Computed values

Task: estimate the transition-state theory on r2SCAN+rVV10 (no better than guessing on published processes) result for the initial uptake of (1-ethyl-1,4-cyclohexadiene)(ethylbenzene)ruthenium with no inhibitor on bare ruthenium (0001) vs. F-terminated amorphous SiO2 (4.1 F per nm²) (P_prec = 10 Pa) (remark: this method missed its lab check on sticking probabilities; first steps on ideal surfaces, not a film's selectivity; one patch of a glass that a learned potential made; the slab has a lower form; this approach missed its lab check on selectivity; uptake on Ru(0001) may be too high; uptake on fluorinated SiO2 is rough).
Answer: lg of the Ru(0001)/fluorinated SiO2 uptake rate ratio at 150 °C 33.1, lg of the Ru(0001)/fluorinated SiO2 uptake rate ratio at 250 °C 26.5 and lg of the Ru(0001)/fluorinated SiO2 uptake rate ratio at 350 °C 22.0